Within r2SCAN+rVV10, substitutional Cl at a non-bridging O site bonded to one Si, near the interface of amorphous SiO2 on single-layer MoS2 (0.5 Å into the a-SiO2 from interface 1) (remark: one site in one model; shallow levels aren't counted) is found to have an equilibrium defect charge for any Fermi-level position within the band gap of monolayer MoS2 of 0.00 e.
S_O near the interface of monolayer MoS2 capped with amorphous Al2O3 (interface 1, depth 1.4 Å into a-Al2O3, 3 aluminum neighbors) was studied in TASK (remark: one site in one model; shallow levels aren't counted), where its equilibrium defect charge for any Fermi-level position within the band gap of monolayer MoS2 equals 0.00 e.